Simulation summary

We ran HSE06 hybrid DFT on the random-alloy phase of SrAs1.5Ru0.5O6 (P-31m, trigonal) and found that its theoretical energy gap is 2.4 eV.